Calculated properties

Task: estimate the r2SCAN meta-GGA result for TaCaO₂N [Pmc2₁].
Answer: E_coh 6.75 eV atom⁻¹